We ran DFT-PBE on Mo3N7W4 (P-6m2) (7% unlike-species pairs, P-6m2 ordering) (remark: doubtful: it includes the strain energy of another functional's geometry) and found that its energy per atom referenced to the P-6m2-ordered phase with 21% unlike pairs is 13.00 meV atom⁻¹.